Calculated properties

Task: estimate the r²SCAN result for tetragonal Ba2CuUO6 (space group #87).
Answer: conduction-band density-of-states effective mass 28 m_0, effective density of states in the conduction band at 300 K 3.7e+21 cm^-3, energy difference from the first conduction band to the next with the same spin 0.03 eV, mh 1.5 m_0, mdh* 4.3 m_0 and VB effective density of states at 300 K 2.2e+20 cm^-3

Task: estimate the r2SCAN+rVV10 result for trigonal CsIn3Cl8 (space group #164).
Answer: conduction-band density-of-states effective mass 0.54 m_0, effective density of states in the conduction band at 300 K 1e+19 cm^-3, energy offset of the second conduction band from the first 1.10 eV, mh 5.5 m_0, mdh* 6.6 m_0 and VB effective density of states at 300 K 4.3e+20 cm^-3

Task: estimate the r2SCAN+U+rVV10 result for Tl2MoOF5 (space group I4mm).
Answer: conduction-band density-of-states effective mass 3.8 m_0, effective density of states in the conduction band at 300 K 1.9e+20 cm^-3, energy difference from the first conduction band to the next with the same spin 0.00 eV, opposite-spin CB edge relative to the overall CB minimum 0.60 eV, mh 19 m_0 and mdh* 15 m_0

Q: What does r²SCAN give for monoclinic CaMgSi2O6 (space group #15)?
A: The conduction-band density-of-states effective mass is 0.48 m_0, the effective density of states in the conduction band at 300 K is 8.4e+18 cm^-3, the energy offset of the second conduction band from the first is 2.30 eV, the mh is 6.2 m_0, the mdh* is 9.2 m_0 and the VB effective density of states at 300 K is 7e+20 cm^-3.

Q: What does r²SCAN give for Rb2CeAc2O6 (space group C2/m)?
A: The conduction-band density-of-states effective mass is 42 m_0, the effective density of states in the conduction band at 300 K is 6.7e+21 cm^-3, the energy offset of the second conduction band from the first is 0.20 eV, the mh is 2.5 m_0, the mdh* is 3.7 m_0 and the VB effective density of states at 300 K is 1.8e+20 cm^-3.

Task: estimate the r2SCAN+rVV10 result for BaCuCl3 (space group P21/c).
Answer: conduction-band density-of-states effective mass 0.75 m_0, effective density of states in the conduction band at 300 K 1.6e+19 cm^-3, energy offset of the second conduction band from the first 0.29 eV, mh 13 m_0, mdh* 11 m_0 and VB effective density of states at 300 K 8.5e+20 cm^-3

Q: What does r2SCAN+rVV10 give for monoclinic K2TeBr6 (space group P21/c)?
A: The conduction-band density-of-states effective mass is 0.88 m_0, the effective density of states in the conduction band at 300 K is 2.1e+19 cm^-3, the energy offset of the second conduction band from the first is 0.01 eV, the mh is 2.1 m_0, the mdh* is 2.8 m_0 and the VB effective density of states at 300 K is 1.2e+20 cm^-3.

Task: estimate the r2SCAN+rVV10 result for monoclinic Cs2PbSn2Se4 (space group #12).
Answer: conduction-band density-of-states effective mass 0.92 m_0, effective density of states in the conduction band at 300 K 2.2e+19 cm^-3, energy offset of the second conduction band from the first 0.39 eV, mh 0.64 m_0, mdh* 2.7 m_0 and VB effective density of states at 300 K 1.1e+20 cm^-3

Task: estimate the r²SCAN result for monoclinic CuBeF5 (space group #15).
Answer: conduction-band density-of-states effective mass 15 m_0, effective density of states in the conduction band at 300 K 1.5e+21 cm^-3, energy difference from the first conduction band to the next with the same spin 0.01 eV, mh 7.6 m_0, mdh* 8.7 m_0 and VB effective density of states at 300 K 6.4e+20 cm^-3

Q: What does r2SCAN+rVV10 give for trigonal RbTlHgCl6 (space group #149)?
A: The conduction-band density-of-states effective mass is 0.88 m_0, the effective density of states in the conduction band at 300 K is 2.1e+19 cm^-3, the energy offset of the second conduction band from the first is 1.13 eV, the mh is 10 m_0, the mdh* is 14 m_0 and the VB effective density of states at 300 K is 1.3e+21 cm^-3.

Task: estimate the r²SCAN result for Cu6TaVSe8 (space group P-4m2).
Answer: conduction-band density-of-states effective mass 1.6 m_0, effective density of states in the conduction band at 300 K 5.2e+19 cm^-3, energy offset of the second conduction band from the first 0.03 eV, mh 0.80 m_0, mdh* 1.8 m_0 and VB effective density of states at 300 K 6e+19 cm^-3

Q: What does r²SCAN give for rhombohedral Tl2MgHfO6 (space group #146)?
A: The conduction-band density-of-states effective mass is 0.31 m_0, the effective density of states in the conduction band at 300 K is 4.4e+18 cm^-3, the energy offset of the second conduction band from the first is 2.07 eV, the mh is 3.4 m_0, the mdh* is 5.4 m_0 and the VB effective density of states at 300 K is 3.2e+20 cm^-3.